DFT results

pristine rhodium (111) substrate, surface Rh atom (bonded to 9 Rh, and to N of the adsorbate; 0.1 Å above the adsorbate-free surface's top heavy atom; one of 2 alike) beside the adsorbed product of the step SiMe3(NMe2) → SiMe3* + NMe2*, surface concentration Γ = 1.01 nm⁻²
functional: PBEsol ΔSCF on r2SCAN+rVV10 geometries
remark: its lab check passed, but had no case like this; the product may have lower forms
E_B(Rh 3d5/2) (E_F = 0, calibrated to one experimental line): 307.11 eV
ΔE_B(Rh 3d5/2) relative to the substrate line: -0.10 eV